GGA-PBEsol gives Au8Sn2SiGeSb4 in C2/m, #12 (remark: doubtful: the cell and its end members may not have kept one structure) an energy of mixing from Au4SnGeSb2 and Au4SnSiSb2 in the Imma structure of 0.210 meV/atom.